At the LDA level, CuZnGaSe3 (Cm) shows a volume of 21 Å³ per atom.
At the r2SCAN level, Mo5W (C2/m, #12) (lattice fixed to that of Mn5W) shows a calculated band gap of 0.0 eV.
According to vdW-DF-cx, Ti2ZrNi (P4/mmm, #123) has a formation energy of -0.2 eV per atom.
At the rVV10 level, TiVI6 (P-31m, #162) (lattice fixed to that of ZrVI6) (remark: without LO-TO splitting) shows a highest zone-center phonon of 210 cm⁻¹.
At the G0W0+BSE level, In2Si2O7 (C2/m, #12) (uniaxially strained by -2.4% along [010]) shows a refractive index at 589 nm with excitons of 1.843.
At the HISS+SOC level, Bi2TeS3 (P1, #1) shows a calculated band gap of 0.7 eV.
According to HSEsol, CuInAu2Sn2 (R3m) (on the lattice of AgInAu2Sn2) has a calculated band gap of 0.0 eV.
At the r2SCAN level, CuGe2Bi3 (Imm2, #44) (remark: metallic, and in good metals electrons carry most of the heat; the lattice part leaves out scattering by electrons, so may be too high) shows a lowest optical phonon at the zone centre (negative if imaginary) of 37.19 cm⁻¹, a mean lattice thermal conductivity at 300 K of 7.669 W/(m K) and a mean lattice thermal conductivity at 300 K with a single isotope of each element of 7.735 W/(m K).
According to PET-OMat-S (machine-learned potential), SrRhGeSi2 (I4mm) has a formation energy of -0.6 eV per atom.
According to GAM, Ag2CdSnS4 (Pm, #6) has a lowest optical phonon at the zone centre (negative if imaginary) of 30.63 cm⁻¹.
According to optB88-vdW, Na2RhO2F (P-3m1) has an electron effective mass of 1.46 electron masses.
At the AM05 level, Cu3TaSeS2Te (Cm, #8) shows a calculated band gap of 1.5 eV.
According to HSE12, Ti3Mo3AgCu (R3, #146) has a calculated band gap of 0.0 eV.
According to PBEsol, HfV3P2 (I4mm) (+1.5% biaxial strain in the (110) plane) (remark: without LO-TO splitting) has a highest zone-center phonon of 404 cm⁻¹.
At the SOGGA11 level, NbNi (P4/mmm) (on the lattice of VNi) shows a calculated band gap of 0.0 eV.
At the SG4 level, TaNiCu (P-6m2) shows a calculated band gap of 0.0 eV.